Computed values

When CuTlO₂ (R3̄m, No. 166) is calculated with WC, the calculated bandgap energy is 0.00 eV.
We ran r2SCAN+D3(BJ)-ATM on InGa2AlO6 (R-3) and found that its hole eff. mass (directional harmonic avg.) is 1.870 m₀.
When AlVO₄ (F4̄3m, No. 216) (+2% biaxial strain in the (001) plane, other dimensions held) is calculated with DFT-HSE06, the min. optical phonon freq. at Γ (imag. as negative) is 112.0 cm⁻¹.
When CsAuMgTe₂ (Cmme, No. 67) (+3% biaxial strain in the (010) plane) is calculated with DFT-HSE06, the calculated direct band gap is 3.234 eV, the energy relative to the unstrained structure is 4.991 meV per atom and the avg. in-plane stress (+ = tension) is 0.689 GPa.
When CrCdInF₆ (P312, No. 149) is calculated with DFT (LDA) (remark: doubtful: it relaxed to a cell whose proportions differ from the given one's by over 8%), the volume is 15.8 Å³/atom.
We ran r2SCAN0 on Ga₄PAs₂Sb (P4̄m2, No. 115) and found that its calculated direct band gap is 1.960 eV.
We ran DFT-HSE06 on Cd₃Zn₄Se₇ (R3, No. 146) and found that its calculated bandgap energy is 1.90 eV.
We ran DD-r2SCANH+SOC on K3NbS4 (I-43m) and found that its calculated direct band gap is 4.142 eV.
When CsRbGe₂F₆ (Pm, No. 6) is calculated with DFT-r2SCAN, the volume is 21.3 Å³/atom.
When LaRuGe (P6₃/mmc, No. 194) is calculated with DFT-r2SCAN, the phonon contribution to the basal-plane electrical resistivity at room temperature is 50.08 μΩ·cm, the c-axis resistivity due to electron-phonon scattering at room temperature is 64.47 μΩ·cm, the EPC constant λ is 0.673 and the electronic MFP λe (T = 300 K) is 3.106 nm.
When YRuIr (Imma, No. 74) is calculated with OFR2, the density of electronic states g(E) within roughly 0.2 eV on either side of the Fermi level is 0.949 states/eV per atom.
When Ba2SrPbSe4 (P2/m) (+2.25% biaxial strain in the (001) plane) is calculated with B3PW91, the calculated direct band gap is 3.298 eV.
We ran DFT-PBEsol on FeAu₃ (I4/mmm, No. 139) and found that its density of electronic states g(E) within roughly 0.2 eV on either side of the Fermi level is 0.806 states/eV per atom, its avg. Fermi velocity vF is 3.477 10⁵ m/s, its spin polarisation near the Fermi level is -63.87 %, its Voigt–Reuss–Hill shear modulus is 32.25 GPa, its Hill-averaged Young's modulus is 91.06 GPa and its C11 is 194.8 GPa.
We ran DFT-r2SCAN on MgCd₂HgTe₄ (P3m1, No. 156) and found that its enthalpy of formation is -0.59 eV atom⁻¹.
We ran DFT-r2SCAN on CdIn₃Ga₈ (P4̄m2, No. 115) (remark: doubtful: the cell and its end members may not have kept one structure) and found that its ΔH_mix relative to InGa₂ (Fd3̄m) and CdGa₂ (Fd3̄m) is 7.158 meV per atom.
When MgSO4 (I-4) (-0.5% uniaxial strain along [001]) is calculated with PET-OMat-S (machine-learned potential), the energy relative to the unstrained structure is 0.027 meV per atom and the applied uniaxial stress (σ > 0 for tension) is -0.095 GPa.